| formula | space group | case | theory | remark | result | expt. |
|---|---|---|---|---|---|---|
| Sc3Zr | Cmmm | - | PBEsol | - | bulk modulus K 65 GPa | - |
| SrB2PtO6 | R-3 | +2% biaxial strain in the (11-20) plane | r2SCAN | - | strain-induced change in total energy 5.688 meV/atom; average in-plane normal stress (+ tensile, − compressive) 3.901 GPa | - |
| Cu2STe | P-4m2 | +0.8% biaxial strain in the (100) plane | r2SCAN | - | bulk resistivity at room temperature 23.1 μΩ-cm | - |
| HfTiNbCu | P4mm | on the lattice of HfTiNbAu | vdW-DF3-opt1 | - | DOS near EF (about ±0.2 eV) 1.242 states/eV per atom; average vF 3.064 10⁵ m/s | - |
| Au4 Pt2 Rh3 | Fmm2, No. 42 | - | PBEsol | doubtful | DOS near EF (about ±0.4 eV) 1.309 states/eV per atom | - |
| Al3 Cu1 Ti2 | Cmmm, No. 65 | - | PET-OMat-S (machine-learned potential) | - | formation enthalpy -0.38 eV per atom | - |
| Al3B2P3As2 | R3m | - | MACE-MPA-0 (machine-learned potential) | without LO-TO splitting | maximum zone-center phonon frequency (no LO-TO splitting) 554 cm-1 | - |
| Mg1 O3 Zn2 | I4/mmm, No. 139 | - | BLYP+D3(BJ) | - | volume per atom 9.7 Å^3/atom | - |
| zinc metasilicate | R3c, No. 161 | - | r2SCAN | - | formation enthalpy -2.26 eV per atom | ZnSiO3 (phase not stated): formation enthalpy -2.6171 eV/atom (298 K) |
| Ag1 Ba2 Cu1 Sb2 | P-6m2, No. 187 | - | mBEEF | - | volume per atom 30.6 Å^3/atom | - |
| ordered K1.5Na0.5Mo0.5W0.5O4 | P3m1, No. 156 | - | PBEsol | - | lowest optical phonon frequency at Γ (imaginary shown as negative) -40.20 cm-1 | - |
| ordered TiSi0.75Ge0.25 | C2/m, No. 12 | - | r2SCAN+rVV10 | doubtful: it includes the strain energy of another functional's geometry | formation enthalpy -0.53 eV per atom | - |
| N1 Ta1 V2 | C2/m, No. 12 | - | r2SCAN+SOC | - | formation enthalpy -0.84 eV per atom | - |
| Hf2 N1 Zn1 | R-3m, No. 166 | (0001) in-plane biaxial strain of +2.4%, no out-of-plane cell relaxation | HSE06 | - | lowest optical phonon frequency at Γ (imaginary shown as negative) 112.3 cm-1 | - |
| B2 Se6 Sn1 Ti1 | R-3, No. 148 | - | PBEsol+DMFT | - | max. long-lived d moment (PM state) 0.076 Bohr magnetons; maximum instantaneous local moment of a d shell 1.466 Bohr magnetons | - |
| Ga3BAs4 | R3m | on the lattice of Ga3BP4 | HSE06 | - | computed energy gap 0.97 eV | - |
| S6 Sr1 Ta2 | P-31m, No. 162 | - | PBEsol | doubtful | conduction-band effective mass 0.92 m_0 | - |
| HgBiP | R3m | - | LDA | - | computed energy gap 0.00 eV | - |
| ordered Hf0.5Ti0.5As0.5P0.5 | P63mc, No. 186 | - | PBEsol | - | bulk modulus K 142 GPa | - |
| cubic antiperovskite Sr3GeO | Pm-3m, No. 221 | - | SevenNet-0 (machine-learned potential) | - | lowest optical phonon frequency at Γ (imaginary shown as negative) 42.06 cm-1 | - |
| Hf1 N2 Sc1 | R-3m, No. 166 | - | r2SCAN | - | bulk resistivity at room temperature 10.9 μΩ-cm | - |
| rhombohedral ZnIn2S4 | R3m | +1% biaxial strain in the (0001) plane | PET-OMAD-S+D3(BJ) (machine-learned potential) | - | strain-induced change in total energy 1.503 meV/atom; average in-plane normal stress (+ tensile, − compressive) 1.095 GPa | - |
| Ag3Cu2 | Fmmm | - | HSE06 | - | computed energy gap 0.00 eV | - |
| Cd1 F4 Rb2 | I4/mmm, No. 139 | - | r2SCAN+D3(BJ)-ATM | - | static dielectric constant 10.2 | - |